CsAuSe2S (space group C2/c), (001) slab, 7.0 Å film; PET-OMat-S (machine-learned potential); E_surf: 0.04 J/m2
pseudobrookite-type Sc2TiO5, (001) slab, 10.0 Å film; HSE03; calculated VBM–CBM gap: 4.99 eV
2H-tantalum diselenide (space group P63/mmc), Sr substitutional on Ta, 1 in 8; rVV10; substitution energy: 1.18 eV
V2Ir3Al (space group P4/mmm), (110) surface, 7.9 Å film; r²SCAN; DOS within ~0.2 eV of EF: 0.961 states/eV per atom
Ga4NP2Sb (space group P3m1), neutral Sb on the N site, 32-atom cell; r²SCAN+SOC; DOS within ~0.4 eV of EF: 0.119 states/eV per atom
Y2PtAg (space group P4/mmm), neutral Y-on-Pt antisite, 32-atom cell; r²SCAN; DOS within ~0.4 eV of EF: 0.655 states/eV per atom
Cd3Zn2S2Se3 (space group R3m); Stillinger-Weber (force field); average volume per atom: 24.3 Å^3/atom
VAlF5 (space group Immm), (001) slab, 11.3 Å film; HSEsol; electron affinity: 3.93 eV
Ni3Sb (space group Pm-3n), Pb substituting for Sb, 1 in 8; HSE06; substitution energy: 1.47 eV
YInSe2 (space group R3m); LDA; reciprocal of the direction-averaged inverse hole effective mass: 0.226 m₀
ZrS3 (space group P21/m), Fe substituting for S (site 1 of 3), 2.78% Fe; CAM-B3LYP; total spin magnetic moment of the cell: 2 μ_B; maximum spin magnetic moment on a single atom: 2.719 μ_B
Ga5N4P (space group R3m), neutral Ga monovacancy (site 2 of 5), 30-atom cell; r²SCAN; DOS within ~0.4 eV of EF: 0.264 states/eV per atom
SrCa4O5 (space group C2/m); HSE06; unit cell dimension a: 11.43 Å; lattice constant b: 3.442 Å; lattice parameter c: 8.453 Å
Mn3WO6 (space group R3), neutral O monovacancy (site 2 of 2), 40-atom cell; DD-RSH-CAM; calculated energy separation between the highest filled and lowest empty states: 1.774 eV; total spin magnetic moment of the cell: 20 μ_B; maximum spin magnetic moment on a single atom: 4.496 μ_B
cubic perovskite strontium germanate, Zr substitutional on Sr, 1 in 8; r²SCAN; unit cell dimension a: 3.848 Å; relative change in volume per atom: 3.583 %
Co3Cu4 (space group R3m), (11-20) slab, 6.2 Å film; r²SCAN; net magnetization: 0.82 μB/atom